DFT results

## gaseous FeCl(CO)2, name: dicarbonylchloroiron
ωB97M-V//ωB97X-D3(BJ) results
remark: spin-contaminated
Fe(3d) character of the attached electron's orbital at the anion's equilibrium geometry: 44 %
C(2p) character of the attached electron's orbital at the anion's equilibrium geometry: 33 %
O(2p) character of the attached electron's orbital at the anion's equilibrium geometry: 18 %
proportion of the added electron's orbital lying outside the occupied shells of the free atoms at the optimized anion geometry: 4 %
root-mean-square (RMS) radius of the orbital occupied by the extra electron in the geometry-optimized anion: 1.7 Å

## gaseous FeOBr, name: bromooxoiron
ωB97M-V//ωB97X-D3(BJ) results
Fe(3d) character of the attached electron's orbital at the anion's equilibrium geometry: 100 %
root-mean-square (RMS) radius of the orbital occupied by the extra electron in the geometry-optimized anion: 0.8 Å

## gaseous FeCl2(CO)3, name: tricarbonyldichloroiron
ωB97M-V//ωB97X-D3(BJ) results
Fe(3d) character of the attached electron's orbital at the anion's equilibrium geometry: 74 %
Cl(3p) character of the attached electron's orbital at the anion's equilibrium geometry: 14 %
C(2p) character of the attached electron's orbital at the anion's equilibrium geometry: 4 %
root-mean-square (RMS) radius of the orbital occupied by the extra electron in the geometry-optimized anion: 1.4 Å

## gaseous FeBr(CO), name: bromo(carbonyl)iron
ωB97M-V//ωB97X-D3(BJ) results
remark: spin-contaminated
Fe(3d) character of the attached electron's orbital at the anion's equilibrium geometry: 56 %
Fe(4s) character of the attached electron's orbital at the anion's equilibrium geometry: 41 %
root-mean-square (RMS) radius of the orbital occupied by the extra electron in the geometry-optimized anion: 1.5 Å

## gaseous FeI(CO)4, name: tetracarbonyliodoiron
ωB97M-V//ωB97X-D3(BJ) results
Fe(3d) character of the attached electron's orbital at the anion's equilibrium geometry: 57 %
C(2p) character of the attached electron's orbital at the anion's equilibrium geometry: 17 %
O(2p) character of the attached electron's orbital at the anion's equilibrium geometry: 12 %
I(5p) character of the attached electron's orbital at the anion's equilibrium geometry: 6 %
C(2s) character of the attached electron's orbital at the anion's equilibrium geometry: 4 %
root-mean-square (RMS) radius of the orbital occupied by the extra electron in the geometry-optimized anion: 1.6 Å

## gaseous FeI(CO), name: carbonyliodoiron
ωB97M-V//ωB97X-D3(BJ) results
remark: spin-contaminated
Fe(3d) character of the attached electron's orbital at the anion's equilibrium geometry: 59 %
Fe(4s) character of the attached electron's orbital at the anion's equilibrium geometry: 38 %
root-mean-square (RMS) radius of the orbital occupied by the extra electron in the geometry-optimized anion: 1.5 Å

## gaseous FeCpMe(CO), name: carbonyl(cyclopentadienyl)(methyl)iron
ωB97M-V//ωB97X-D3(BJ) results
Fe(3d) character of the attached electron's orbital at the anion's equilibrium geometry: 84 %
C(2p) character of the attached electron's orbital at the anion's equilibrium geometry: 8 %
Fe(4s) character of the attached electron's orbital at the anion's equilibrium geometry: 6 %
root-mean-square (RMS) radius of the orbital occupied by the extra electron in the geometry-optimized anion: 1.2 Å

## gaseous Fe(chd)(CO)2, name: dicarbonyl(1,3-cyclohexadiene)iron
ωB97M-V//ωB97X-D3(BJ) results
Fe(3d) character of the attached electron's orbital at the anion's equilibrium geometry: 56 %
C(2p) character of the attached electron's orbital at the anion's equilibrium geometry: 26 %
O(2p) character of the attached electron's orbital at the anion's equilibrium geometry: 13 %
root-mean-square (RMS) radius of the orbital occupied by the extra electron in the geometry-optimized anion: 1.6 Å

## gaseous FeH(CO), name: carbonylhydridoiron
ωB97M-V//ωB97X-D3(BJ) results
remark: spin-contaminated
Fe(3d) character of the attached electron's orbital at the anion's equilibrium geometry: 58 %
Fe(4s) character of the attached electron's orbital at the anion's equilibrium geometry: 37 %
root-mean-square (RMS) radius of the orbital occupied by the extra electron in the geometry-optimized anion: 1.6 Å

## gaseous FeF2(CO)3, name: tricarbonyldifluoroiron
ωB97M-V//ωB97X-D3(BJ) results
remark: a ground state's spin is unsure
Fe(3d) character of the attached electron's orbital at the anion's equilibrium geometry: 69 %
C(2s) character of the attached electron's orbital at the anion's equilibrium geometry: 10 %
C(2p) character of the attached electron's orbital at the anion's equilibrium geometry: 8 %
F(2p) character of the attached electron's orbital at the anion's equilibrium geometry: 7 %
root-mean-square (RMS) radius of the orbital occupied by the extra electron in the geometry-optimized anion: 1.2 Å

## gaseous Fe(allyl), name: (allyl)iron
ωB97M-V//ωB97X-D3(BJ) results
Fe(3d) character of the attached electron's orbital at the anion's equilibrium geometry: 74 %
Fe(4s) character of the attached electron's orbital at the anion's equilibrium geometry: 22 %
root-mean-square (RMS) radius of the orbital occupied by the extra electron in the geometry-optimized anion: 1.3 Å

## gaseous FeF(CO), name: carbonylfluoroiron
ωB97M-V//ωB97X-D3(BJ) results
remark: spin-contaminated
Fe(3d) character of the attached electron's orbital at the anion's equilibrium geometry: 49 %
Fe(4s) character of the attached electron's orbital at the anion's equilibrium geometry: 48 %
root-mean-square (RMS) radius of the orbital occupied by the extra electron in the geometry-optimized anion: 1.6 Å

## gaseous FeH(CO)3, name: tricarbonylhydridoiron
ωB97M-V//ωB97X-D3(BJ) results
remark: a ground state's spin is unsure
Fe(3d) character of the attached electron's orbital at the anion's equilibrium geometry: 42 %
C(2p) character of the attached electron's orbital at the anion's equilibrium geometry: 26 %
O(2p) character of the attached electron's orbital at the anion's equilibrium geometry: 17 %
H(1s) character of the attached electron's orbital at the anion's equilibrium geometry: 8 %
root-mean-square (RMS) radius of the orbital occupied by the extra electron in the geometry-optimized anion: 1.8 Å

## gaseous FeCl3, name: iron trichloride
ωB97M-V//ωB97X-D3(BJ) results
Fe(3d) character of the attached electron's orbital at the anion's equilibrium geometry: 90 %
Fe(4s) character of the attached electron's orbital at the anion's equilibrium geometry: 8 %
root-mean-square (RMS) radius of the orbital occupied by the extra electron in the geometry-optimized anion: 0.9 Å